First-principles data

Within PBEsol, the InB₂P₂As(11-20) surface (P3m1, #156) (3.5 Å thick) is found to have an ionization energy of 5.51 eV. Within PBEsol, the CoCu₂(001) surface (P2/m, #10) (18.5 Å thick) is found to have a work function of 5.08 eV. Pd₉Cu₂Zn (P4/mmm, #123) was studied in r²SCAN, where its density of states within about 0.4 eV of the Fermi level equals 0.858 states/eV per atom. TaMo₁₁Ir₄ (P1, #1) (far configuration) was studied in HSE06 (remark: doubtful: it includes the strain energy of another functional's geometry), where its interaction energy of the pair (negative for attraction) equals 0.098 eV.